Simulation summary

## tetragonal Pt$_5$Co$_4$ (space group I4/mmm, no. 139)
DFT (PBEsol) results
volume: 13.2 Å³/atom

## Cs3H2F (space group I4/mmm)
PET-MAD-S 1.6 (machine-learned potential) results
remark: without LO-TO splitting
highest Γ-point phonon frequency: 600 cm⁻¹

## TlSnBi (space group R3m)
LDA (VWN) results
density of states within about 0.2 eV of the Fermi energy: 0.383 states/eV per atom
Fermi velocity averaged over the Fermi surface: 6.622 10⁵ m/s

## orthorhombic CuNi$_2$NbTi (space group Ama2, no. 40)
GAM results
formation energy from the elements: -0.01 eV atom⁻¹

## Rb₄MoS₄ (space group P4̄3m)
DFT (PBEsol) results
remark: doubtful: the gap is so narrow that the bands may be inverted
directionally averaged hole effective mass (harmonic mean): 1.974 m₀

## monoclinic CuLuSSe (space group C2/m, no. 12)
HSE06 hybrid DFT results
calculated bandgap: 2.07 eV

## triclinic C$_{28}$H$_{24}$N$_2$O$_4$S$_4$ (space group P-1, no. 2), pressurized to 2 GPa
rVV10 results
remark: doubtful: the cell isn't fully relaxed; without LO-TO splitting
highest Γ-point phonon frequency: 3172 cm⁻¹

## triclinic ordered LiIn$_{0.5}$Al$_{0.5}$S$_{0.5}$Se$_{1.5}$ (space group P1, no. 1)
DFT (PBEsol) results
average electron effective mass: 0.27 m₀

## tetragonal NbHf$_3$O$_8$ (space group P-4m2, no. 115), biaxial ε$_∥$ = -1.5%, (001) plane
MS2 results
volume: 10.6 Å³/atom

## rhombohedral ordered LuTe$_{0.5}$S$_{0.5}$ (space group R3m, no. 160)
PET-OMat-S (machine-learned potential) results
isotropic shear modulus μ (Hill approximation): 44.42 GPa
Young's modulus E in the Hill approximation: 112.9 GPa
relative energy E$_{rel}$ (reference: R-3m structure): -23.73 meV atom⁻¹
Poisson's ratio (Voigt–Reuss–Hill average): 0.271
polycrystalline longitudinal elastic wave velocity v$_l$: 3.943 km s⁻¹
shear sound speed (polycrystalline): 2.211 km s⁻¹

## NbRu2Ni (space group P4/mmm), -2.4% biaxial strain in the (100) plane
OFR2 results
density of states within about 0.2 eV of the Fermi energy: 0.824 states/eV per atom
Fermi velocity averaged over the Fermi surface: 4.293 10⁵ m/s

## tetragonal Ga$_3$Mn$_2$ (space group P4/m, no. 83), ferromagnetic
MGGAC results
magnetic moment per atom: 1.20 μB per atom

## CsCl-type InRh, biaxial ε$_∥$ = -1.5%, (001) plane
SG4 results
remark: doubtful
energy difference ΔE with respect to the unstrained lattice: -4.732 meV atom⁻¹

## rhombohedral Ni$_9$YLa$_2$ (space group R-3m, no. 166)
PET-OMat-S (machine-learned potential) results
remark: without LO-TO splitting
highest Γ-point phonon frequency: 295 cm⁻¹

## cubic CdS (space group F-43m, no. 216), +0.75% [110]/[001] shear strain
HSE06 hybrid DFT results
average electron effective mass: 0.17 m₀
observed: unstrained CdS (P63mc): electron mass = 0.2 m_e (at Γ)

## rhombohedral CuCo$_2$La$_4$ (space group R-3m, no. 166)
DFT (PBEsol) results
formation energy from the elements: -0.01 eV atom⁻¹